First-principles data

orthorhombic (Pca2_1) Hf<sub>0.5</sub>Zr<sub>0.5</sub>O<sub>2</sub>(001) ferroelectric capacitor with Nb(110) electrodes at zero bias, 8 cation planes thick, ordered alloy, bcc Nb strained to fit the film, abrupt single-domain model, polarization counted from cubic fluorite, planes counted from the interface that the polarization points away from
functional: r²SCAN+rVV10
remark: not checked against measurements
DOS at the Fermi level in cation layer 7: 0.018 per eV per cation
DOS at the Fermi level in cation layer 8: 0.24 per eV per cation